A neutral H interstitial defect in copper monoxide in I4/m (oxygen-rich, 32 atoms/cell) was studied in HSE06 (remark: doubtful: it includes the strain energy of another functional's geometry), where its formation enthalpy equals -0.57 eV.
Within r2SCAN, a neutral S vacancy (next to 2 Cu) in Ba2Cu2HfS5 in C2/m (30-atom cell, from the pure elements) is found to have a formation enthalpy of 3.82 eV.
A neutral vacant Ag site in YScAgIn in F-43m (32-site supercell, all Δμ = 0 relative to the elemental phases) was studied in r2SCAN+SOC, where its formation enthalpy equals 1.17 eV.
Within MACE-MPA-0+D3(BJ) (machine-learned potential), a neutral vacant Al site (site 2 of 4) in In2Al4P5Sb in Cm (36-site supercell, all Δμ = 0 relative to the elemental phases) is found to have a formation enthalpy of 3.29 eV.
A neutral vacant Nb site (8-fold site) in hexagonal Nb5Ge3 (germanium-rich, 32 atoms/cell) was studied in HSE06 (remark: doubtful: it includes the strain energy of another functional's geometry), where its formation enthalpy equals 0.95 eV.
Neutral interstitial Mg in MgCr5S8 in I-4m2 (28-site supercell, all Δμ = 0 relative to the elemental phases) was studied in SevenNet-l3i5 (machine-learned potential), where its formation enthalpy equals -0.19 eV.
A neutral Ge vacancy (8-fold site) in Hf5Ge4 in P63/mcm (36-atom cell, Ge-rich) was studied in r2SCAN, where its formation enthalpy equals 0.98 eV.
Within LDA, neutral interstitial Sr in Cs2SrMnBr6 in P-3m1 (30-site supercell, all Δμ = 0 relative to the elemental phases) (remark: doubtful: it includes the strain energy of another functional's geometry) is found to have a formation enthalpy of -0.13 eV.
Within SevenNet-0 (machine-learned potential), a neutral Cu interstitial defect in Na3Ca2TaO6 in Fddd (24-site supercell, all Δμ = 0 relative to the elemental phases) is found to have a formation enthalpy of 3.67 eV.
A neutral In vacancy (site 2 of 2) in In3BiTe4 in I4/mmm (32-atom cell, from the pure elements) was studied in MACE-MPA-0 (machine-learned potential), where its formation enthalpy equals 0.39 eV.
Within PET-MAD-S 1.6 (machine-learned potential), a neutral Ge vacancy (site 1 of 2) in SnGe3Si6 in I-4m2 (30-atom cell, from the pure elements) is found to have a formation enthalpy of 3.89 eV.
Within MS-B86bl, a neutral Cu interstitial defect in ScGeSbTe4 in Cm (42-site supercell, all Δμ = 0 relative to the elemental phases) (remark: doubtful: it includes the strain energy of another functional's geometry) is found to have a formation enthalpy of 0.01 eV.
Within PBEsol, a neutral vacant Au site (next to 11 Au, 1 Ba and 1 Zn) in BaAu11Zn in P-1 (26-site supercell, all Δμ = 0 relative to the elemental phases) is found to have a formation enthalpy of 0.41 eV.
Within LDA, a neutral vacant Ga site in ordered In0.125Ga0.75Al0.125N in F-43m (32-site supercell, all Δμ = 0 relative to the elemental phases) (remark: doubtful: it includes the strain energy of another functional's geometry) is found to have a formation enthalpy of 7.88 eV.
Within HSE06, neutral interstitial Mg in MgPb2SnTe4 in P2/m (32-site supercell, all Δμ = 0 relative to the elemental phases) (remark: doubtful: it includes the strain energy of another functional's geometry) is found to have a formation enthalpy of 1.08 eV.
Within PBEsol, a neutral Sc-on-Cu antisite defect in Sc5Fe2Cu in Fmmm (32-site supercell, all Δμ = 0 relative to the elemental phases) (remark: doubtful: the cells may be in different spin or electronic states, so their differences needn't come from the stated change) is found to have a formation enthalpy of 1.80 eV.